First-principles data

| compound | case | method | orientationally averaged effective hole mass (harmonic average) [m_0] | strain energy [meV atom⁻¹] | longitudinal stress in uniaxial tension (+) or compression (−) [GPa] | measured |
|---|---|---|---|---|---|---|
| InP | under uniaxial strain of -2% in the [111] direction | RPBE | 0.112 | 3.624 | -1.989 | unstrained InP (F-43m): hole mass 0.64 m_e |